Q: What does PBEsol ΔSCF on HSE06 geometries give for a Si atom (bonded to 4 C at 1.87 to 1.95 Å; 3.0 Å from the defect's centre; 3.8 Å into the 4H-SiC from the interface) at a Si vacancy (charge -1; spin moment 1 μB; 2.2 Å into the 4H-SiC from the interface) in a stack of SiO$_{2}$ film on (11-20)-oriented 4H-SiC (remark: atoms' shifts narrowly missed their lab check; one small model of the interface; includes a wider rearrangement of the stack; atoms move off their sites; the frozen core made Si's shifts 12% too large in test molecules)?
A: The initial-state term of ΔE$_{B}$(Si 2p) relative to the same atom in the defect-free model is -0.24 eV and the screening part of the defect-induced Si 2p core-level shift (same atom, with vs. without the defect) is -0.04 eV.

Task: estimate the PBEsol ΔSCF on HSE06 geometries result for a Si atom (bonded to 3 Si at 2.36 to 2.39 Å and 1 Ge at 2.48 Å; 3.7 Å from the defect's centre; 7.4 Å into the Si0.75Ge0.25 from the Si0.75Ge0.25/SiO2 interface at the channel's upper face) at a Si vacancy (charge -1; spin moment 1 μB; 7.3 Å into the Si0.75Ge0.25 from the Si0.75Ge0.25/SiO2 interface at the channel's upper face) in a stack of HfO$_{2}$/SiO$_{2}$ dielectric stack on the (001) surface of Si$_{0.75}$Ge$_{0.25}$ constrained in plane to the Si lattice constant (remark: atoms' shifts narrowly missed their lab check; one small model of the interface; the alloy is an ordered stand-in; the frozen core made Si's shifts 12% too large in test molecules).
Answer: initial-state term of ΔE$_{B}$(Si 2p) relative to the same atom in the defect-free model -0.25 eV and screening part of the defect-induced Si 2p core-level shift (same atom, with vs. without the defect) -0.09 eV